Simulation summary

crystal  symmetry  case  method  average distance from each atom to its closest neighbor [Å]  slab thickness between the outermost nuclei [Å]  minimum interatomic distance [Å]
Mg₂IrSi₂  P4/mbm, no. 127  (100) slab, 6.2 Å film  r2SCAN meta-GGA  2.490  4.917  2.354
SrInAlTe₄  P4/nbm, no. 125  (100) slab, 12.4 Å film  HSE06 hybrid DFT  2.775  11.46  2.623